We ran WC on Hf3Ti7Ga3Sb3 (P-62m) and found that its density of states N(E) averaged over approximately EF ± 0.4 eV is 0.776 states/eV per atom.